{"compound": "MgTaIrZn", "space_group": "F-43m", "system": "(110) surface, 17.7 Å film", "method": "DFT (r2SCAN)", "vacuum work function [eV]": 4.40}
{"compound": "Al2CaCu2(100) surface", "space_group": "P4/nmm, No. 129", "system": "d_slab = 6.2 Å", "method": "DFT (r2SCAN)", "vacuum work function [eV]": 3.69}
{"compound": "ZrMoSi", "space_group": "Pnma", "system": "(001) surface, 8.2 Å film", "method": "hybrid DFT (HSE06)", "vacuum work function [eV]": 4.15}
{"compound": "Br6CdMn2", "system": "neutral manganese vacancy (V(Mn)) in a sheet, supercell of 36 atoms", "method": "DFT-PBEsol", "vacuum work function [eV]": 5.90}
{"compound": "HfZr2(10-10) surface", "space_group": "P6/mmm, No. 191", "system": "d_slab = 4.3 Å", "method": "rMS-RPBEl", "vacuum work function [eV]": 3.24}
{"compound": "AsPVW(100) surface", "space_group": "Pmn21, No. 31", "system": "d_slab = 9.8 Å", "method": "SG4", "vacuum work function [eV]": 4.40}
{"compound": "As2SeSiY4(100) surface", "space_group": "I-4m2, No. 119", "system": "d_slab = 8.6 Å", "method": "DFT-PBEsol", "vacuum work function [eV]": 3.82}
{"compound": "MnAlSi", "space_group": "P4/nmm", "system": "(100) surface, 9.5 Å film", "method": "DFT (r2SCAN)", "remark": "doubtful", "vacuum work function [eV]": 4.78}
{"compound": "CuLaNiSi2(100) surface", "space_group": "P4/nmm, No. 129", "system": "d_slab = 4.1 Å", "method": "r2SCAN+rVV10", "vacuum work function [eV]": 2.89}
{"compound": "Cr3Mn4", "space_group": "I4/mmm", "system": "(101) surface, 8.2 Å film", "method": "r2SCAN+rVV10", "vacuum work function [eV]": 4.34}
{"compound": "IrLi2Na2O4(001) surface", "space_group": "C2/m, No. 12", "system": "d_slab = 12.0 Å", "method": "DFT (r2SCAN)", "vacuum work function [eV]": 2.57}
{"compound": "Ge3Zr(001) surface", "space_group": "Cmcm, No. 63", "system": "d_slab = 9.6 Å", "method": "r2SCAN+SOC", "vacuum work function [eV]": 4.32}
{"compound": "Al4CuNi(10-10) surface", "space_group": "P-3m1, No. 164", "system": "d_slab = 9.8 Å", "method": "rev-vdW-DF2", "vacuum work function [eV]": 4.27}
{"compound": "Ga3Ir2Mg3Rh(10-10) surface", "space_group": "P-62m, No. 189", "system": "d_slab = 12.6 Å", "method": "MS1", "vacuum work function [eV]": 4.23}
{"compound": "Mo3Sb2V3(10-10) surface", "space_group": "R32, No. 155", "system": "d_slab = 6.1 Å", "method": "DFT (LDA)", "vacuum work function [eV]": 4.44}
{"compound": "AuIn2Pd2", "system": "slab cut parallel to the (100) plane, roughly 11 angstroms thick, using the ordered phase's crystallographic axes, outermost indium atoms replaced by copper", "method": "DFT-PBEsol", "vacuum work function [eV]": 4.51}
{"compound": "CuSn2Sr(001) surface", "space_group": "Cmcm, No. 63", "system": "d_slab = 4.5 Å", "method": "DFT-PBEsol", "vacuum work function [eV]": 3.80}
{"compound": "WC-type ruthenium monoboride(11-20) surface", "system": "d_slab = 8.5 Å", "method": "DFT-PBEsol", "vacuum work function [eV]": 4.42}
{"compound": "InSbSe2(11-20) surface", "space_group": "R-3m, No. 166", "system": "d_slab = 10.4 Å", "method": "hybrid DFT (HSE06)", "vacuum work function [eV]": 4.15}
{"compound": "Heusler MgNi2In", "space_group": "Fm-3m", "system": "(110) surface, 8.6 Å film", "method": "DFT (LDA)", "vacuum work function [eV]": 4.22}
{"compound": "PTeY2(11-20) surface", "space_group": "R-3m, No. 166", "system": "d_slab = 6.1 Å", "method": "DFT-PBEsol", "vacuum work function [eV]": 3.39}
{"compound": "Hf3Se2", "space_group": "I4/mmm, No. 139", "system": "2D sheet, 2 ML", "method": "r2SCAN+D3(BJ)", "remark": "doubtful", "vacuum work function [eV]": 3.91}
{"compound": "YNi2Ga", "space_group": "P63/mmc", "system": "(11-20) surface, 10.2 Å film", "method": "hybrid DFT (HSE06)", "vacuum work function [eV]": 3.95}
{"compound": "AlTi2", "system": "slab cut parallel to the (010) plane, around 9 Å in thickness", "method": "DFT-PBEsol", "vacuum work function [eV]": 4.44}
{"compound": "Fe2GeSi", "space_group": "P4/mmm", "system": "(110) surface, 7.9 Å film", "method": "DFT (r2SCAN)", "vacuum work function [eV]": 4.79}
{"compound": "Mg5Y", "system": "(101) film, about 13 Å thick ({301} on the underlying tetragonal axes)", "method": "MGGAC", "vacuum work function [eV]": 3.58}
{"compound": "Ni3Pt2(110) surface", "space_group": "I4/mmm, No. 139", "system": "d_slab = 3.8 Å", "method": "r2SCAN+rVV10", "vacuum work function [eV]": 5.38}
{"compound": "Ta4AuC2As", "space_group": "P-6m2", "system": "(11-20) surface, 6.5 Å film", "method": "DFT-PBEsol", "vacuum work function [eV]": 4.06}
{"compound": "ScAgSn", "space_group": "P63mc", "system": "(10-10) surface, 3.9 Å film", "method": "hybrid DFT (HSE06)", "vacuum work function [eV]": 3.93}
{"compound": "Ca4In3", "space_group": "R-3", "system": "(10-10) surface, 8.3 Å film", "method": "DFT (r2SCAN)", "vacuum work function [eV]": 3.18}
{"compound": "CaPd2InGa", "space_group": "P4/nmm", "system": "(100) surface, 6.5 Å film", "method": "HSEsol", "vacuum work function [eV]": 3.90}
{"compound": "AlTa2(101) surface", "space_group": "I4/mcm, No. 140", "system": "d_slab = 13.9 Å", "method": "hybrid DFT (HSE06)", "vacuum work function [eV]": 4.14}